AuTi<sub>4</sub>N<sub>3</sub> in P6<sub>3</sub>/mmc; DFT-r2SCAN; shear modulus 115 GPa; modulus of elasticity 296 GPa